{"formula": "V_O near the a-SiO2/a-InGaZnO4 interface", "case": "0.8 Å into the amorphous InGaZnO4 from interface 1", "xc": "HSE", "remark": "one site in one model; one charge is only metastable; includes a wider rearrangement of the stack; an unsure charge correction; a lower structure may be missing; this method missed its lab check", "+2/+1 trap level above the valence band edge of amorphous InGaZnO4 [eV]": 3.86}